gaseous WSCl4⁺, doublet, cation of: tetrachlorosulfidotungsten
functional: ωB97X-D3(BJ)
largest chlorine–tungsten–sulfur bond angle: 120 deg

conversion of cyclo[C(CH2CH3)(SiH)CHCHCHCH](ads) to EtCp(ads) and SiH(ads) on δ-Ni2Si(100) terminated by nickel (cell setting b < a < c)
functional: harmonic transition-state theory on optB88-vdW//rev-vdW-DF2
remark: the same calculation in rev-vdW-DF2 missed its lab check on barriers
lg(k_fwd/s⁻¹) at 200 °C: 6.6
lg(k_fwd/s⁻¹) at 300 °C: 7.9
lg(k_fwd/s⁻¹) at 400 °C: 8.8
log10 k_b (s⁻¹ per site, unit coverages) at 300 °C: 5.6

W adatom on W(1 ML)/Ta(110), pseudomorphic
functional: transition-state theory on RPBE with r2SCAN+rVV10's prefactor
remark: not checked against measurements; the added element's arrangement is assumed
adatom hop rate per path along the easy diffusion direction at 25 °C: 2.7e-07 s⁻¹
adatom hop rate per path along the easy diffusion direction at 100 °C: 0.0018 s⁻¹
adatom hop rate per path along the easy diffusion direction at 250 °C: 40 s⁻¹
adatom hop rate per path along the easy diffusion direction at 400 °C: 11000 s⁻¹

H-covered Si(111) with one adatom bound to each topmost Si, etch step (*Si)3Si• + PF5(g) → (*Si)3SiF + PF4(g) (the dangling bond taking F from PF5), 1.15 nm² supercell
functional: RPBE//r2SCAN+rVV10
remark: not checked against measurements
ΔE_ads prior to reaction (< 0 when bound): 0.10 eV
overall reaction energy (isolated reactants to isolated products): -0.46 eV
energy of the adsorbed products relative to the separated reactants: -0.40 eV
E_des of the gaseous product: -0.06 eV

aqueous cleavage of the Si-Si bond of SiH-Si across the dimer of a nine-atom cage cut from Si(100) and capped with H (a cluster model of silicon) by F⁻, microsolvated by 3 extra waters, 1 mol/L etchant, associative route
functional: ωB97M-V/SMD//B3LYP-D4
remark: this method missed its lab check; the change with temperature is unreliable
activation free energy at 80 °C (largest rise from the reactants or any earlier minimum): 94.0 kJ/mol
log10 of the per-bond transition state theory rate in s⁻¹ at 80 °C in 1 M etchant: -1.0

MgO(100) (clean surface), surface Mg atom (bonded to 5 O; 2.2 Å below the adsorbate-free surface's top heavy atom) beside intact adsorbed ZrCl4, coverage = 0.71/nm2
functional: PBEsol ΔSCF on r2SCAN+rVV10 geometries
remark: its lab check passed, but had no case like this; its calibration, in a metal, may not carry over; a bond of the surface opens
Mg 2p3/2 core-level binding energy (CLBE, from the surface's pre-adsorption vacuum level, aligned to one measured peak): 53.47 eV

Sn6Au4K (space group Fddd, #70), structure optimized with r2SCAN, axes chosen so that c > b > a
functional: LAK
(ρ₀λ)_a, constant mean free path: 22.2 ×10⁻¹⁶ Ω m²
ρ₀λ product along b (constant mean free path approximation): 19.5 ×10⁻¹⁶ Ω m²
(ρ₀λ)_c, constant mean free path: 59.6 ×10⁻¹⁶ Ω m²
resistivity × mean free path (constant MFP, based on direction-averaged conductivity): 26.5 ×10⁻¹⁶ Ω m²

amorphous SiO2 with 4.1 OH groups/nm², N atom (in a molecule with no bond to the surface; bonded to H and 2 C; accepting an H bond from O) of intact adsorbed HNMe2, coverage = 0.69/nm2
functional: r2SCAN on r2SCAN+rVV10 geometries
remark: one small patch, and a learned potential made the glass; the surface is metastable, as it has a lower form; at best metastable, as a reacted form is lower
Bader charge on N in the ground state: -1.15 e
Bader charge of N with the core hole (hole charge included): -1.16 e
change in adsorbate Bader electron population from the ground state to the core-hole state (overestimates electron transfer): 0.12

InGaZnO4 (IGZO) (space group P2/m, #10), Mn_Ga defect, Ga and Zn ordered in rows, charge 0, spin 2, about Cs symmetry, nucleus: In with 6 O at 2.14 to 2.25 Å, 3.63 Å from the atom with the most spin, mean of 2 alike
functional: DFT-HSE06
Voronoi spin population of the atom: 0.003 electrons
spin-up minus spin-down s occupation in the atom's PAW sphere: 0.001 electrons
p-orbital spin population in the atom's PAW sphere: 0.002 electrons

amorphous indium zinc oxide with an atomic In:Zn ratio of 1:3, Zn atom (bonded to 4 O; 3.12 Å from the defect) at an O vacancy holding one H (charge +1; as H on metal; the missing O was bonded to 2 In and 2 Zn; nearest metals In at 2.1 Å, Zn at 2.2 Å, In at 2.5 Å, Zn at 2.7 Å and Zn at 2.7 Å)
functional: DFT-r2SCAN
remark: such values missed their lab check; a learned potential made the glass; the sign means little, as η is near 1
electric quadrupole interaction constant C_Q(⁶⁷Zn): 19.3 MHz
electric field gradient asymmetry parameter: 0.95

isolated W adatom on Al(111) at an A step (square microfacet)
functional: r2SCAN+rVV10
remark: the adatom is metastable, as it's lower once it enters or rearranges the surface
total-energy difference, adatom at the base of the step minus adatom on the terrace: -1.892 eV

C2H6* on Al/Ni-terminated NiAl(110)
functional: optB88-vdW//rev-vdW-DF2
remark: the same calculation in rev-vdW-DF2 missed its lab check on binding energies
free energy of adsorption with harmonic vibrational contributions at 200 °C and 10 Pa: 0.69 eV
free energy of adsorption with harmonic vibrational contributions at 300 °C and 10 Pa: 0.87 eV
free energy of adsorption with harmonic vibrational contributions at 400 °C and 10 Pa: 1.05 eV

hydroxylated α-Al2O3(0001) surface with 15.3 bridging OH groups per nm², Cl atom (in Cl2Zr; bonded to Zr) of the adsorbed product of the step O-H* + O-ZrCl3* → (O)2ZrCl2* + HCl (earlier: ZrCl4 binds at O-H and loses Cl as HCl), coverage = 0.73/nm2
functional: PBEsol ΔSCF on r2SCAN+rVV10 geometries
remark: its lab check passed, but had no case like this; the product may have lower forms
Cl 2p3/2 core-level binding energy (CLBE, from the surface's pre-adsorption vacuum level, aligned to one measured peak): 202.28 eV

aqueous [RuF2(OH)2(H2O)2]⁻, octahedral, doublet
functional: ωB97M-V/SMD//B3LYP-D4 with no outer waters
intrinsic atomic orbital (IAO) charge of the Ru atom: 1.40 e
mean IAO ligand charge ⟨q(F)⟩: -0.73 e
IAO group charge averaged over the water ligands: 0.17 e
average intrinsic atomic orbital (IAO) charge per OH ligand: -0.64 e
partial charge on the most positive H atom from intrinsic atomic orbital analysis: 0.434 e
spin population ρ_s(Ru): 0.87

GaBr3 on the bare copper (111) surface, adsorbed without dissociation, 1.14/nm²
functional: rev-vdW-DF2
remark: at best metastable, as a reacted form is lower in r2SCAN+rVV10
shortest Ga(adsorbate)-Cu(surface) bond length: 2.51 Å

gas-phase reaction HfI4 + HOSiH2OSiH2OH → Hf(OSiH2OSiH2OH)I3 + HI, second reactant: a molecular model of a pair of neighbouring silanols; surface modeled: silica
functional: PBE0-D3(BJ)//ωB97X-D3(BJ)
remark: not checked against measurements; a proton relay through the neighboring OH wasn't searched, and can be far lower; another of the model's groups binds in the highest saddle, which may lie too low
singlet TS enthalpy relative to isolated reactants (T = 298 K): -57.0 kJ/mol

m-zirconium dioxide, (H_i + C_O) complex, charge +3, at a 3-fold site of O, C1 symmetry, local vibrational mode: the 3rd highest of 5, a bend or wag of H across its bond to C
functional: RPBE at r2SCAN's lattice
wave number within the harmonic approximation: 1120 cm^-1

reaction MoO2(acac)2(g) + 4 NH3(g) → Mo(s) + 4 HCN(g) + 6 CO(g) + 11 H2(g), acac: acetylacetonate
functional: CCSD(T) with measured sublimation enthalpies
ΔH_rxn(298 K): 12.91 eV

electron-induced loss of a singly charged iodine cation from gas-phase GaBr2I leaving neutral GaBr2 and 2 free electrons
functional: r2SCAN-D4//ωB97X-D3(BJ)
remark: not checked against measurements
thermochemical threshold E_th(0 K): 13.19 eV

free-standing (110) film of 16 cation layers cut from zinc blende (F-43m) AlN, indices in the a, b, c = 4.4, 4.4, 4.4 Å setting, adsorbate-free
functional: r2SCAN+rVV10
remark: this method missed its lab check
expansion (+) or contraction (−) of the 7–8 cation layer spacing relative to bulk (numbering starts at the outermost layer, both faces averaged): 0.0 %
expansion (+) or contraction (−) of the 8–9 cation layer spacing relative to bulk (numbering starts at the outermost layer, both faces averaged): 0.0 %

Al2O3/cation-terminated In0.5Ga0.5As(001), Al atom (bonded to 5 O at 1.79 to 1.91 Å; 5.5 Å into the amorphous Al2O3 from the interface) in a stack
functional: DFT-HSE06
remark: one small model of the interface; the alloy is an ordered stand-in
IAO atomic charge of aluminum in the electronic ground state: 1.31 e

L12 Pt3Y (space group Pm-3m, #221), DFT-r2SCAN optimised crystal structure
functional: LAK + Boltzmann transport with a constant relaxation time
remark: the same calculation in r2SCAN missed its lab check on Hall coefficients for a constant mean free path
295 K ordinary Hall coeff. (low field, − for electrons, + for holes): 2.12 ×10⁻¹⁰ m³/C

bare tungsten(110), reaction [C4H7O]* + Hf(NMe2)4 → NMe2* + [C4H7O]Hf(NMe2)3* (Hf(NMe2)4 = tetrakis(dimethylamido)hafnium) at a full inhibitor layer of butanal (bound by butanal → C4H7O* + ½ H2; 4.0 per nm²), less one molecule per cell,, 1.48 nm² surface unit cell
functional: r2SCAN+rVV10
remark: not checked against measurements
E_TS relative to the separated reactants: 0.26 eV
activation energy from the adsorbed state: 1.44 eV
E(adsorbed products) − E(separated reactants): -0.83 eV

amorphous In-Ga oxide (In:Ga = 1:2), O atom (neighbours Ga at 1.81 Å (which has 4 O), In at 2.10 Å (6 O), In at 2.11 Å (6 O); 3.83 Å from the defect) at an O vacancy (charge +2; the missing O was bonded to 1 In and 2 Ga; nearest metals Ga at 1.8 Å, Ga at 2.2 Å, In at 2.7 Å, Ga at 3.5 Å and Ga at 3.5 Å)
functional: LAK ΔSCF on r2SCAN geometries
remark: not checked against measurements; a learned potential made the glass; includes a lasting rearrangement of the glass; without the cell's charged background, about 0.2 eV higher per unit of positive charge
core-electron binding energy shift ΔCEBE of O 1s from the O mean in the defect-free film: -0.51 eV

gaseous C2HF3⁺, doublet, cation of: trifluoroethylene
functional: ωB97X-D3(BJ)
Hirshfeld ρ_s(CH group): 0.43
Hirshfeld atomic spin population of the C with no bonded H neighbors: 0.27

2H-stacked MoS2 (P63/mmc) in which niobium substitutes for 2% of the molybdenum atoms (impurity density 3.7×10²⁰ cm⁻³), ordered uncharged dopants in a bulk layered crystal, r2SCAN+rVV10-optimized lattice of the undoped material, spin-orbit effects ignored
functional: LAK on r2SCAN+rVV10 geometries
remark: the same calculation in HSE06 missed its lab check
hole optical effective mass: 0.795 m_0
unscreened plasma energy ħω_p: 0.800 eV

single H atom bound to the Si-terminated tetragonal MoSi2(112) slab already carrying 4.8 Cl adatoms per nm², 1.24 nm² surface supercell
functional: rev-vdW-DF2
remark: this method missed its lab check on clean surfaces
formation energy relative to H2(g): -0.23 eV
weakening of adsorption relative to the clean surface (positive if weaker): 0.29 eV

MoP (molybdenum phosphide) (space group P-6m2, #187), unsupported nanowire of diameter 0.81 nm with its axis along [10-10], made, 20-atom Mo10P10 repeat unit, axial transport at 300 K
functional: PBEsol + non-self-consistent spin-orbit coupling on rescaled r2SCAN geometries
remark: not checked against measurements; partly reconstructed from the ideal cut; gapped, so only thermal carriers conduct and the value is very unsure
ballistic conductance: 0.534 G₀
area-normalized ballistic conductance: 0.0816 ×10¹⁵ S/m²
per-area ballistic conductance ratio (G/A)/(G/A)_bulk: 0.132
σ/σ_bulk (same constant τ): 0.0221

amorphous oxide with a metal composition of In:Ga:Zn = 5:1:3, Zn atom (bonded to 4 O; 3.87 Å from the defect) at an O vacancy holding two H (charge +2; as one H on metal and a hydroxyl; the missing O was bonded to 2 In and 1 Zn; nearest metals In at 2.0 Å, In at 2.1 Å, Zn at 2.3 Å, In at 3.2 Å and Zn at 3.3 Å)
functional: HSE06 on r2SCAN geometries
remark: such values missed their lab check; a learned potential made the glass
electric quadrupole interaction constant C_Q(⁶⁷Zn): -31.5 MHz

polar orthorhombic (Pca21) Hf0.5Zr0.5O2 with Ti on 6.25% of the cation sites, (111) film at -1% biaxial strain, one quasi-random Hf15Zr15Ti2O64 cell
functional: r2SCAN+rVV10
unit-cell volume per cation site: 32.80 Å³
d_polar, anion average, referenced to fluorite sites: 0.293 Å
half the trace of the in-plane stress tensor (tensile positive): -4.1 GPa

the reaction RuO3(OH)* + H* → RuO3* + H2O* on Ru(0001)
functional: RPBE//rev-vdW-DF2
remark: a lower path, on which other bonds change too, may exist
activation barrier from reactants adsorbed at infinite separation: 1.24 eV

Mn at the coincidence boundary between Ru (0001) and trigonal α-quartz SiO2 (0001) terminated by O, interfacial solute density of one atom per 0.82 nm², 13:4 surface cells in coincidence at 13.9°, SiO2 side strained by -0.9% and -0.9%
functional: RPBE
remark: the same calculation in r2SCAN missed its lab check; an idealized interface, with no sites tried inside the SiO2; the fracture surfaces are metastable; the bare oxygen-rich face may have a lower form
Rice-Wang embrittlement energy per solute atom, signed negative for embrittlers and positive for cohesion enhancers, solute ending up on the Ru fracture surface: 0.46 eV